Computed values

intermetallic Nb4Ru5Ir (space group P-1); r²SCAN; ΔEf: -0.30 eV/atom
intermetallic Ba2Zn3Ga5 (space group Ibam); r²SCAN; ΔEf: -0.42 eV/atom